H2O2* → 2 OH* on Cl-precovered Mo(110) (8.9 Cl/nm²), slab area 1.12 × 10⁻¹⁴ cm² per cell by r²SCAN+rVV10//rev-vdW-DF2 (remark: not checked against measurements; an adsorbed state may be short-lived; only a state on top of the layer, and a chemisorbed one may have been missed; the layer rearranges into a higher form than its reference, and a lower one may exist) -> reaction energy (each species adsorbed separately) -5.08 eV
CH3CH2OH* → CH2CH2OH* + H* on Ru(0001) with 0.6 p-cymene molecules per nm² preadsorbed, 1.59 nm² cell, cymene: p-cymene by RPBE//rev-vdW-DF2 (remark: not checked against measurements) -> reaction energy (each species adsorbed separately) 0.21 eV
Ta(CH3)(NH3)Cl2* dissociation into Ta(CH3)Cl2* + NH3* on the nitrogen-terminated (10-11) surface of ε-TaN by rev-vdW-DF2 (remark: this method puts whole depositions too far uphill) -> reaction energy (each species adsorbed separately) -0.54 eV
surface Cl-transfer reaction Al(N(CH3)2)3* + ZrCl4* → Al(N(CH3)2)3Cl* + ZrCl3* on ZrAl3(110) (D023 structure, Al-terminated) by optB88-vdW//rev-vdW-DF2 (remark: this method puts whole depositions too far uphill) -> reaction energy (each species adsorbed separately) 0.81 eV
the reaction N2H4* + CH3O* → CH3OH* + NH2NH* on Hf/N-terminated HfN(100) by rev-vdW-DF2 (remark: not checked against measurements) -> reaction energy (each species adsorbed separately) 0.67 eV
β-Ga2O3(010) carrying OH groups at 5.8 per nm² terminal and 5.8 per nm² bridging, reaction O-H* + SiCl4 → O-SiCl3* + HCl (first ligand exchange), simulation box cross-sectional area: 1.37 nm2 by HSE06-D3(BJ)//r²SCAN+rVV10 (remark: not checked against measurements) -> reaction energy (from the separated reactants to the separated products) -0.78 eV, reaction energy (from the separated reactants to the separated products, at the best site found) -0.86 eV, reaction energy (from the separated reactants to the adsorbed products, before desorption) -1.16 eV, desorption energy of the gaseous product 0.38 eV
decomposition of CH3CCCCH2* to CH3CC* + CH2C* on AlCl-covered Al/Rh-terminated RhAl(110) at 4.9 AlCl/nm², slab area 1.01 × 10⁻¹⁴ cm² per cell by r²SCAN+rVV10//rev-vdW-DF2 (remark: not checked against measurements; an adsorbed state may be short-lived) -> reaction energy (each species adsorbed separately) 0.10 eV
the reaction SiH3Cl* → SiH3* + Cl* on Ni/Si-terminated NiSi(111) precovered with 6.9 Cl per nm², 1.16 nm² cell by r²SCAN+rVV10//rev-vdW-DF2 (remark: not checked against measurements; the layer rearranges into a higher form than its reference, and a lower one may exist) -> reaction energy (each species adsorbed separately) -0.30 eV
dissociation of adsorbed CH3CH2CHC into adsorbed CH3CHCHC and H on the Al/Ru-terminated RuAl(110) surface by rev-vdW-DF2 (remark: not checked against measurements) -> reaction energy (each species adsorbed separately) -0.26 eV
reaction cyclo[C(CH2CH3)CH2CH2CHCH]* → EtCpH* + H* on Al-terminated Ni2Al3(10-11), EtCpH: 1-ethylcyclopentadiene by rev-vdW-DF2 (remark: not checked against measurements) -> reaction energy (each species adsorbed separately) 0.03 eV
reaction Al(CH3CH(CH2)CH3)(hfac)* → Al(hfac)* + CH3CH(CH2)CH3* on Al/Cu-terminated η2-CuAl(001) (axes b < c < a), hfac: hexafluoroacetylacetonate by RPBE//rev-vdW-DF2 (remark: this method puts whole depositions too far uphill) -> reaction energy (each species adsorbed separately) 0.66 eV
bond scission step Si(CH3)(OC(CH3)(CHC(CH3)(O)))(a) → SiOC(CH3)(CHC(CH3)(O))(a) + CH3(a) on the Pt(111) facet by optB88-vdW//rev-vdW-DF2 (remark: not checked against measurements) -> reaction energy (each species adsorbed separately) 0.65 eV
the reaction CH2N* → CH2* + N* on Sc/Si-terminated ScSi(010) (axes c < a < b) by rev-vdW-DF2 (remark: not checked against measurements) -> reaction energy (each species adsorbed separately) 0.17 eV
CH3CCH3* → CH3CCH2* + H* step on the (101) face of Al/Cu-terminated θ-CuAl2 by optB88-vdW//rev-vdW-DF2 (remark: not checked against measurements) -> reaction energy (each species adsorbed separately) -0.10 eV
the reaction Si2H6* → SiH3SiH2* + H* on Ni-terminated δ-Ni2Si(100) (axes b < a < c) precovered with 5.7 CO per nm², 1.05 nm² cell by rev-vdW-DF2 (remark: not checked against measurements; an adsorbate has partly split; it may split as it lands; the layer rearranges into a higher form than its reference, and a lower one may exist) -> reaction energy (each species adsorbed separately) -0.22 eV
reaction Co(Cp)* + H* → Co* + CpH* on Co/Si-terminated CoSi2(110) by RPBE//rev-vdW-DF2 (remark: this method puts whole depositions too far uphill) -> reaction energy (each species adsorbed separately) -0.81 eV